| formula | symmetry | system | theory | remark | result |
|---|---|---|---|---|---|
| aluminum arsenide | - | slab model of the (10-10) surface, ~14 Å thick, outermost As replaced by Sb | HSE06 | - | ionization energy 4.85 eV |
| Hf2ZrSe4Te2 | No. 12 | ultrathin sheet, 2-layer slab | r2SCAN+rVV10 | doubtful | electronic DOS in a window of about ±0.2 eV centered on the Fermi energy 0.089 states/eV per atom |
| IrCuAl2 | P4/mmm | - | r2SCAN | - | lattice constant a 2.965 angstrom; c-axis length 5.996 angstrom |
| YScGa4N6 | No. 8 | - | SevenNet-l3i5 (machine-learned potential) | - | shear modulus (VRH average) 58.62 GPa; Young's modulus E in the Hill approximation 155.6 GPa; VRH Poisson's ratio 0.327 |